{"formula": "Ag4 Ba2 Ga3 Ge1", "sg": "P-4m2, no. 115", "xc": "r2SCAN meta-GGA", "optical reflectivity R at 450 nm [%]": 61, "optical reflectivity R at 550 nm [%]": 65, "optical reflectivity R at 633 nm [%]": 67, "optical reflectivity R at 650 nm [%]": 67}
{"formula": "Fe1 Ga2 Ta6", "sg": "P-62m, no. 189", "xc": "r2SCAN meta-GGA", "optical reflectivity R at 450 nm [%]": 51, "optical reflectivity R at 550 nm [%]": 53, "optical reflectivity R at 633 nm [%]": 56, "optical reflectivity R at 650 nm [%]": 57}
{"formula": "Bi2 Pd3 Pt1", "sg": "Immm, no. 71", "xc": "r2SCAN meta-GGA", "optical reflectivity R at 450 nm [%]": 61, "optical reflectivity R at 550 nm [%]": 65, "optical reflectivity R at 633 nm [%]": 65, "optical reflectivity R at 650 nm [%]": 65}
{"formula": "Nb5 Pd1 Pt4", "sg": "P4/mmm, no. 123", "xc": "r2SCAN meta-GGA", "optical reflectivity R at 450 nm [%]": 55, "optical reflectivity R at 550 nm [%]": 63, "optical reflectivity R at 633 nm [%]": 65, "optical reflectivity R at 650 nm [%]": 65}
{"formula": "V6FeIn", "sg": "Pm-3", "xc": "r2SCAN meta-GGA", "optical reflectivity R at 450 nm [%]": 58, "optical reflectivity R at 550 nm [%]": 61, "optical reflectivity R at 633 nm [%]": 65, "optical reflectivity R at 650 nm [%]": 66}
{"formula": "CaCu9Al4", "sg": "I4/mcm", "xc": "r2SCAN meta-GGA", "optical reflectivity R at 450 nm [%]": 55, "optical reflectivity R at 550 nm [%]": 60, "optical reflectivity R at 633 nm [%]": 70, "optical reflectivity R at 650 nm [%]": 72}
{"formula": "Sn2 Ta1", "sg": "Fddd, no. 70", "xc": "r2SCAN meta-GGA", "optical reflectivity R at 450 nm [%]": 49, "optical reflectivity R at 550 nm [%]": 51, "optical reflectivity R at 633 nm [%]": 50, "optical reflectivity R at 650 nm [%]": 50}
{"formula": "Mg4IrPdIn2", "sg": "P-6m2", "xc": "r2SCAN meta-GGA", "optical reflectivity R at 450 nm [%]": 48, "optical reflectivity R at 550 nm [%]": 53, "optical reflectivity R at 633 nm [%]": 62, "optical reflectivity R at 650 nm [%]": 61}
{"formula": "Au3 Ge2", "sg": "Cmcm, no. 63", "xc": "r2SCAN meta-GGA", "optical reflectivity R at 450 nm [%]": 71, "optical reflectivity R at 550 nm [%]": 73, "optical reflectivity R at 633 nm [%]": 75, "optical reflectivity R at 650 nm [%]": 75}
{"formula": "Ga2 Pd1 Ru1", "sg": "P4/mmm, no. 123", "xc": "r2SCAN meta-GGA", "optical reflectivity R at 450 nm [%]": 45, "optical reflectivity R at 550 nm [%]": 44, "optical reflectivity R at 633 nm [%]": 51, "optical reflectivity R at 650 nm [%]": 53}
{"formula": "Al1 Ru3 Y2", "sg": "P63/mmc, no. 194", "xc": "r2SCAN meta-GGA", "optical reflectivity R at 450 nm [%]": 58, "optical reflectivity R at 550 nm [%]": 58, "optical reflectivity R at 633 nm [%]": 58, "optical reflectivity R at 650 nm [%]": 59}
{"formula": "HfTiPd2Cu2In2", "sg": "P-4m2", "xc": "r2SCAN meta-GGA", "optical reflectivity R at 450 nm [%]": 38, "optical reflectivity R at 550 nm [%]": 44, "optical reflectivity R at 633 nm [%]": 46, "optical reflectivity R at 650 nm [%]": 47}
{"formula": "Al2 Ga2 Sr1", "sg": "I4/mmm, no. 139", "xc": "r2SCAN meta-GGA", "optical reflectivity R at 450 nm [%]": 60, "optical reflectivity R at 550 nm [%]": 58, "optical reflectivity R at 633 nm [%]": 59, "optical reflectivity R at 650 nm [%]": 60}
{"formula": "In3 Mg1 Sr2", "sg": "Fmmm, no. 69", "xc": "r2SCAN meta-GGA", "optical reflectivity R at 450 nm [%]": 53, "optical reflectivity R at 550 nm [%]": 57, "optical reflectivity R at 633 nm [%]": 63, "optical reflectivity R at 650 nm [%]": 64}
{"formula": "Ge2 Ni2 Tm1", "sg": "I4/mmm, no. 139", "xc": "r2SCAN meta-GGA", "optical reflectivity R at 450 nm [%]": 40, "optical reflectivity R at 550 nm [%]": 38, "optical reflectivity R at 633 nm [%]": 44, "optical reflectivity R at 650 nm [%]": 47}
{"formula": "Cu11 Y1 Zn1", "sg": "C2/m, no. 12", "xc": "r2SCAN meta-GGA", "optical reflectivity R at 450 nm [%]": 58, "optical reflectivity R at 550 nm [%]": 61, "optical reflectivity R at 633 nm [%]": 71, "optical reflectivity R at 650 nm [%]": 74}